First-principles data

vdW-DF2 gives Ba2Mg2P2O (space group I4/mmm) a theoretical smallest direct gap of 0.753 eV.
DSH predicts that ordered Cs0.25Rb0.25K0.5Br (space group #10) has a theoretical smallest direct gap of 7.614 eV.